Computed values

Within r²SCAN, Si(i) in hexagonal niobium disilicide (NbSi2) [#180] (remark: not checked against measurements) is found to have a saddle-point volume minus initial-state volume for a jump along c of -1.3 Å³, a harmonic TST attempt frequency (Vineyard) for hops along c of 18 THz and a modulus of the saddle-point imaginary phonon frequency for c-axis migration of 3.1 THz.